amorphous InGaZnO4 generated with a cooling rate of 3 K/ps, In atom (neighbours O at 2.04, 2.11, 2.13, 2.15 and 2.18 Å; nearest metal Zn at 2.91 Å; 3.06 Å from the defect) at interstitial H (charge 0; as H on metal; nearest metals Zn at 1.7 Å, Zn at 1.7 Å, Ga at 2.8 Å, In at 3.1 Å and In at 3.2 Å) by DFT-r2SCAN (remark: a learned potential made the glass; the structure isn't a minimum in HSE06; this method's Ga and In couplings were 30 to 70% too small in two measured radicals; the isotropic part lacks core polarization; this form is never the stable one in HSE06) => isotropic hyperfine constant A_iso of ¹¹⁵In -45.2 MHz, smallest-magnitude principal value of the ¹¹⁵In hyperfine tensor -44.2 MHz, second-strongest principal hyperfine coupling to the indium-115 nucleus -44.7 MHz, ¹¹⁵In hyperfine interaction along the principal axis of strongest coupling -46.6 MHz
non-crystalline SiO2 carrying 4.1 OH per nm² of surface, Cl atom (in AlCl2; bonded to Al) of the adsorbed product of the step O-H* + AlCl3 → O-AlCl2* + HCl, at a coverage of 0.69/nm² by HSE06 ΔSCF on r2SCAN+rVV10 geometries (remark: its lab check passed, but had no case like this; one small patch, and a learned potential made the glass; the surface is metastable, as it has a lower form; the product may have lower forms) => Cl 2p3/2 XPS peak position on a binding-energy scale zeroed at the adsorbate-free surface's vacuum level and calibrated with one measured line 204.71 eV
unsupported (100) thin film of brookite-phase TiO2 with 6 cation layers, HCl adsorbed on both surfaces at 1 per 28 Å² each, indexed to lattice parameters 9.2, 5.4 and 5.1 Å by r2SCAN+rVV10 (remark: not checked against measurements) => ECN of cation layer 1 from each surface, averaged over the two sides 5.0, ECN of cation layer 2 from each surface, averaged over the two sides 5.8, ECN of cation layer 3 from each surface, averaged over the two sides 5.8
Fe (space group Im-3m, #229), cleavage through a sheet of Cu on Fe sites in the (110) plane, 4.55 Cu atoms/nm² (1 per 4 primitive surface cells), charge-neutral supercell, cleaved between atomic layers 1.97 Å apart by DFT-PBEsol => max. atomic magnetic moment (rigid opening displacement δ = 2.2 Å) 2.67 μB, largest magnetic moment on any atom after complete rigid separation 2.66 μB
AlCl3 on the (111) surface of copper by rev-vdW-DF2 => ΔZPVE on adsorption 0 eV, adsorbate net charge from Bader charge analysis -0.07 e, adsorption-induced work function shift Δφ for a surface area of 0.9 nm² per adsorbate 0.55 eV, top harmonic vibrational frequency of the adsorbed species 497 cm⁻¹
6-atom Rh cluster on bare W-terminated WC(0001), minimum-energy surface-parallel geometry by r2SCAN+rVV10 => d_min(Rh-Rh) in the cluster 2.72 Å, shortest bond length to surface W 2.51 Å, total Bader charge of the cluster -3.17 e, net Hirshfeld spin moment of the cluster 0.0 μB, binding energy of the cluster to the surface, relative to the free cluster in the same frozen geometry (positive if bound) 24.93 eV
isolated slab with 8 metal-atom layers built from bulk ferroelectric Pca21 HfO2 in the (101) orientation, polar along c, each face carrying 3 NH in place of 3 O per 36 Å² by LDA on r2SCAN+rVV10 geometries (remark: not checked against measurements; it may have no barrier to the lower form; sensitive to the arrangement of H; only metastable) => vacuum level difference between the polar faces (positive minus negative) -1.64 eV
O-covered Ru(0001) (1.0 O atoms per nm² on the terrace), etch step *Ru + *O → RuO(g) (the Ru is an adatom, and takes O from the terrace), 1.01 nm² surface cell by r2SCAN+rVV10 => Bader charge on the reacting O atom in the transition state -0.94 e